Calculated properties

Within DFT-HSE06, orthorhombic Sn₂PbZnSeTe₃ in #38 is found to have a heat of formation of -0.37 eV/atom. Within DFT-HSE06, orthorhombic scandium orthoniobate in #30 is found to have a heat of formation of -3.22 eV/atom. Within r²SCAN+rVV10, Ag2ZrCl6 in R-3 is found to have a heat of formation of -1.50 eV/atom. rhombohedral In₄SSe₃Te₂ in #160 was studied in DFT-r2SCAN (remark: doubtful: it includes the strain energy of another functional's geometry), where its heat of formation equals -0.54 eV/atom. Within PET-OMat-S (machine-learned potential), cubic HfAuGa in #216 is found to have a heat of formation of -0.50 eV/atom. Within r²SCAN+SOC, TaW2MoP4 in P-6m2 is found to have a heat of formation of -0.62 eV/atom. Within HSE06+D3(BJ), triclinic AgAs₂F₁₂ in #2 is found to have a heat of formation of -1.92 eV/atom. Rb2AsI5 in I4mm was studied in MACE-MPA-0 (machine-learned potential), where its heat of formation equals -1.01 eV/atom. Within WC, scheelite lutetium orthoniobate in #88 (remark: doubtful: it includes the strain energy of another functional's geometry) is found to have a heat of formation of -3.25 eV/atom. Within DFT-PBEsol, tetragonal CaAg₂Cu₄ in #139 is found to have a heat of formation of 0.00 eV/atom. hexagonal Ni₄SiAs₃ in #187 was studied in SCAN+rVV10 (remark: doubtful: it includes the strain energy of another functional's geometry), where its heat of formation equals -0.37 eV/atom. Ti3Nb3Si4 in Amm2 was studied in SCAN (remark: doubtful: it includes the strain energy of another functional's geometry), where its heat of formation equals -0.77 eV/atom.